compound & case & method & Wiberg bond index of the Ge–Si bond to the leaving group & intrinsic atomic orbital (IAO) charge on the Ge center [e] & charge of the departing Si atom in the intrinsic atomic orbital basis [e] \\
\hline
first intermediate in Ge–Si bond rupture by aqueous OH⁻ attack on a Ge(SiH$_3$)(OH)$_2$–SiH$_3$ cluster representing SiGe & 1 further explicit water, etchant at 1 mol/L, associative path; at this point: adduct & ωB97M-V/SMD//B3LYP-D4 & 0.93 & 0.89 & 0.38 \\